When Y2Rh3Sb (P63/mmc) is calculated with r2SCAN meta-GGA, the ε_2 at 3 eV excluding the intraband (Drude) term is 14 and the ε_2 at 5 eV excluding the intraband (Drude) term is 8.3.
When LaGa2Al4 (Cmmm) is calculated with r2SCAN meta-GGA, the electron occupation of the 4p subshell per gallium atom is 2.2, the DOS-weighted average of E − E_F over occupied Ga 4p states is -3.36 eV, the electron occupation of the 3p subshell per aluminum atom is 2.0 and the DOS-weighted average of E − E_F over occupied Al 3p states is -4.28 eV.
When BaAuIn6 (P4/mmm) is calculated with r2SCAN meta-GGA, the volume-normalised absorption cross-section of a small spherical particle in water over 400–700 nm is 12 μm²/μm³ and the volume-normalised absorption cross-section of a small spherical particle in water over 700–1350 nm is 4.9 μm²/μm³.
When Hf2BBi (P63/mmc) is calculated with r2SCAN meta-GGA, the bare plasma frequency ω_pl is 4.81 eV, the Fermi-surface rms average of v_F is 5.86 ×10⁵ m/s, the resistivity–mean free path product (ρλ) is 13.8 ×10⁻¹⁶ Ω m², the lowest Drude plasma frequency is 3.97 eV, the max. plasma freq. is 5.17 eV and the resistivity–mean free path product along the best axis is 12.8 ×10⁻¹⁶ Ω m².
When CHN5O3 (Cc) is calculated with r2SCAN+rVV10 shifted to the HSE06 gap, the threshold energy for direct absorption of 1 per micrometer is 4.68 eV, the computed absorption onset energy minus bandgap is 0.04 eV, the threshold energy for direct absorption of 10 per micrometer is 4.69 eV, the 589 nm absorption coefficient due to k-conserving transitions is 0.00 per μm and the ideal solar cell efficiency for a 0.5 μm thick absorber with direct absorption only is 0.0 %.
When K2Ni(H2P2O7)2·2H2O (P-1) is calculated with r2SCAN+U, the conduction-band density-of-states effective mass is 13 m_e, the N_c at room temperature is 1.2e+21 cm^-3, the gap to the next-higher conduction band in the same spin channel is 0.01 eV, the opposite-spin CB edge relative to the overall CB minimum is 0.65 eV, the hole effective mass m_h* is 11 m_e and the hole DOS mass m_dh is 9.0 m_e.
When Sc6Ru5Si (Cmmm) is calculated with r2SCAN meta-GGA, the avg. Im ε_inter for λ from 800 to 2500 nm is 37.
We ran r2SCAN meta-GGA on La4Ru2Zn (R-3m) and found that its volume per atom is 28 Å3/atom.